Simulation summary

With PET-OMat-S+D3(BJ) (machine-learned potential), we obtain for ordered Si₀.₅Ge₀.₅SbSe₃ (R3, rhombohedral) a modulus of rigidity (Hill average) of 14.87 GPa, an E_Hill of 38.25 GPa, a highest Γ-point phonon frequency of the simulation cell of 424.1 cm⁻¹, a mixing enthalpy with respect to R3̄ SiSbSe₃ and R3̄ GeSbSe₃ of 0.225 meV per atom and a Poisson's ratio (Voigt–Reuss–Hill average) of 0.286. With r2SCAN meta-GGA, we obtain for a (110)-oriented surface of intermetallic Zn₃Al (P4/mmm, tetragonal) (5.9 Å thick layer) (remark: doubtful) a density of states N(E) averaged over approximately EF ± 0.2 eV of 0.447 states/eV per atom.